Ga5AlP4As2 (Cm), (010) slab, 11.7 Å thick layer; r²SCAN+D3(BJ)-ATM; calculated smallest direct gap 1.863 eV
MgI2 (magnesium diiodide) (P3m1), 2D sheet, 2-layer; evGW0@r²SCAN; calculated smallest direct gap 6.578 eV
Sc2Ag2SnS6 (C2/m), (010) slab, 5.6 Å thick layer; HSE; calculated smallest direct gap 2.083 eV
chalcopyrite-ordered In0.5Ga0.5As, (110) slab, 8.3 Å thick layer; HSEsol; calculated smallest direct gap 1.641 eV [measured: bulk In0.5Ga0.5As (alloy, F-43m): band gap = 0.75 eV]
Bi3InS6 (P21/m); HSEsol; calculated smallest direct gap 1.311 eV
InGa3Se3S (Pm), 2D sheet, 1L nanosheet; PBEsol+D3(BJ); calculated smallest direct gap 1.920 eV
ScPb2BiO6 (P21/c), (010) slab, 5.8 Å thick layer; DFT-LDA; calculated smallest direct gap 1.676 eV
CdTe (P42/mnm), (100) surface, 11.9 Å film; HSE12+SOC; calculated smallest direct gap 2.139 eV [measured: bulk CdTe (β, F-43m): band gap = 1.44 eV (300 K)]
Na3LaCl6 (R-3), (11-20) slab, 3.5 Å thick layer; HISS; calculated smallest direct gap 6.278 eV
K5AuCl4 (C2/m), (010) slab, 8.9 Å thick layer; HSE12s+SOC; calculated smallest direct gap 3.599 eV
Tl3In2I5 (C2/m), (110) surface, 9.2 Å film; HISS; calculated smallest direct gap 2.941 eV
MgGa2GeO6 (C2/c); DFT-LDA; calculated smallest direct gap 2.277 eV
BaCdOS (P63mc); GGA-PBEsol; calculated smallest direct gap 1.919 eV
SnPS3 (R-3), 2D sheet, 2-layer; HSEsol; calculated smallest direct gap 2.510 eV
CaAgF3 (R3c), (11-20) slab, 11.9 Å thick layer; GGA-PBEsol; calculated smallest direct gap 2.194 eV
Ga3AlP3Sb (R3m); sX-LDA; calculated smallest direct gap 0.153 eV
Zn2GeTe4 (I-42m), (101) slab, 10.6 Å thick layer; HSE; calculated smallest direct gap 1.854 eV
Tl2TiO3 (Pnma), (100) surface, 6.3 Å film; HSE (remark: doubtful: the cells may differ in a second way, such as a distortion that only some of them made, so their differences needn't come from the stated change); calculated smallest direct gap 4.068 eV
MgAg2TiSe4 (I-4); HSE; calculated smallest direct gap 2.399 eV
Bi2Sb4S4Te5 (Cm); HSE06+D3(BJ); calculated smallest direct gap 0.391 eV; hole mass (harmonic mean over directions) 0.182 m_e
In2AlAs3 (C2); HSE; calculated smallest direct gap 1.100 eV
KPdH (Cmcm), (100) slab, 10.9 Å thick layer; HSE; calculated smallest direct gap 1.673 eV
KCd2F5 (Immm), (100) slab, 7.0 Å thick layer; r²SCAN; calculated smallest direct gap 4.126 eV
CsSnS3, (110) thin film, ~7 Å thick, outermost S replaced by Se; HISS; calculated smallest direct gap 3.396 eV